Computed values

DFT (PBEsol) run on CuCoTi6 (I4/mmm, tetragonal) finished: lowest optical phonon at the zone centre (negative if imaginary) = 119.0 cm⁻¹
EAM (force field) run on AlPd7 (I4/mmm, tetragonal) finished: lowest optical phonon at the zone centre (negative if imaginary) = 89.12 cm⁻¹
PET-OMat-S (machine-learned potential) run on Co2Al2Sn (P-3m1) finished: lowest optical phonon at the zone centre (negative if imaginary) = 131.3 cm⁻¹
SOGGA run on LaAg3Sb2 (P-3m1) finished: lowest optical phonon at the zone centre (negative if imaginary) = 64.47 cm⁻¹
MACE-MPA-0 (machine-learned potential) run on Hg3ZnMg2O6 (C2/m, monoclinic) finished: lowest optical phonon at the zone centre (negative if imaginary) = 76.88 cm⁻¹
rev-vdW-DF2 run on RuNa2Br6 (R-3, rhombohedral) finished: lowest optical phonon at the zone centre (negative if imaginary) = 35.25 cm⁻¹
DFT (PBEsol) run on Li2SiSO6 (R3) finished: lowest optical phonon at the zone centre (negative if imaginary) = 290.6 cm⁻¹, mean electronic relative permittivity = 3.227, long-wavelength refractive index (mean over directions) = 1.796, birefringence (extraordinary less ordinary index) = -0.145
r2SCAN meta-GGA run on CrPt9Cu2 (P4/mmm) (remark: doubtful) finished: lowest optical phonon at the zone centre (negative if imaginary) = 55.33 cm⁻¹
PET-OMat-S (machine-learned potential) run on CdPt3Mg4 (P4/mmm, tetragonal) finished: lowest optical phonon at the zone centre (negative if imaginary) = 65.97 cm⁻¹
MACE-MPA-0 (machine-learned potential) run on NbZrSi4C6 (Pmm2, orthorhombic) finished: lowest optical phonon at the zone centre (negative if imaginary) = 38.47 cm⁻¹
DFT (PBEsol) run on Hg3Zn5S6Te2 (P3m1) finished: lowest optical phonon at the zone centre (negative if imaginary) = 17.83 cm⁻¹
DFT (PBEsol) run on FeZrSi (P4/nmm, tetragonal) finished: lowest optical phonon at the zone centre (negative if imaginary) = 127.6 cm⁻¹
PET-OMat-S (machine-learned potential) run on Al3In4NP6 (R3m, rhombohedral) finished: lowest optical phonon at the zone centre (negative if imaginary) = 33.71 cm⁻¹
PET-OMat-S+D3(BJ) (machine-learned potential) run on Al3GaInY2Sb7 (Cm, monoclinic) finished: lowest optical phonon at the zone centre (negative if imaginary) = 24.99 cm⁻¹
PET-OMat-S+D3(BJ) (machine-learned potential) run on Mg3Cd3S2Te4 (Pm, monoclinic) finished: lowest optical phonon at the zone centre (negative if imaginary) = 22.21 cm⁻¹
SevenNet-l3i5 (machine-learned potential) run on Pt3Se2 (R32, rhombohedral) finished: lowest optical phonon at the zone centre (negative if imaginary) = 58.95 cm⁻¹
DFT (PBEsol) run on MoV2SrO8 (C2/m, monoclinic) (remark: doubtful: it relaxed to a cell whose proportions differ from the given one's by over 8%) finished: lowest optical phonon at the zone centre (negative if imaginary) = -55.80 cm⁻¹
HSEsol run on WNb6Si (Pm-3, cubic) finished: lowest optical phonon at the zone centre (negative if imaginary) = 127.1 cm⁻¹
PET-OMat-S (machine-learned potential) run on BeAl2SiN4 (I-42m) finished: lowest optical phonon at the zone centre (negative if imaginary) = 368.1 cm⁻¹
PET-OMAD-S (machine-learned potential) run on Cu5Zn4Al (P4/mmm) finished: lowest optical phonon at the zone centre (negative if imaginary) = 70.63 cm⁻¹
MACE-MPA-0 (machine-learned potential) run on Ba3GeO5 (P-43m, cubic) finished: lowest optical phonon at the zone centre (negative if imaginary) = 58.52 cm⁻¹
SevenNet-l3i5 (machine-learned potential) run on GaZr2B (R-3m, rhombohedral) finished: lowest optical phonon at the zone centre (negative if imaginary) = 125.8 cm⁻¹
PET-OMat-S (machine-learned potential) run on MgBe2BaB2O6F2 (P-3, trigonal) finished: lowest optical phonon at the zone centre (negative if imaginary) = 96.93 cm⁻¹
DFT (PBEsol) run on AlCuAg2Sc4 (R-3m, rhombohedral) finished: lowest optical phonon at the zone centre (negative if imaginary) = 62.61 cm⁻¹
PET-OMAD-S+D3(BJ) (machine-learned potential) run on CFN (I4mm, tetragonal), at 4 GPa finished: lowest optical phonon at the zone centre (negative if imaginary) = 195.5 cm⁻¹
PET-OMAD-S (machine-learned potential) run on ordered BiSe0.2S0.8 (Immm, orthorhombic) finished: lowest optical phonon at the zone centre (negative if imaginary) = -76.65 cm⁻¹
DFT (PBEsol) run on Ti4V2C3N3 (P3m1, trigonal) finished: lowest optical phonon at the zone centre (negative if imaginary) = 64.66 cm⁻¹
GFN1-xTB (tight binding) run on NbSi5C6 (P-4m2, tetragonal) finished: lowest optical phonon at the zone centre (negative if imaginary) = 108.7 cm⁻¹
PET-MAD-S 1.6 (machine-learned potential) run on CdAu2SiSe4 (I-42m, tetragonal) finished: lowest optical phonon at the zone centre (negative if imaginary) = -39.06 cm⁻¹
r2SCAN+D3(BJ) run on C3H3IN2O3 (P2_1/m, monoclinic), at 1.5 GPa finished: lowest optical phonon at the zone centre (negative if imaginary) = 45.19 cm⁻¹
DFT (PBEsol) run on Sn2NiCoCa (I-4m2, tetragonal) finished: lowest optical phonon at the zone centre (negative if imaginary) = 56.75 cm⁻¹
MACE-MPA-0 (machine-learned potential) run on Cu2LuMg (Amm2, orthorhombic) finished: lowest optical phonon at the zone centre (negative if imaginary) = 85.37 cm⁻¹